Calculated properties

r²SCAN predicts that VTiB<sub>2</sub> (Pmc2<sub>1</sub>) (2/2 SL) has a mean bond length at the Ti site for 7-fold coordination of 2.331 angstrom.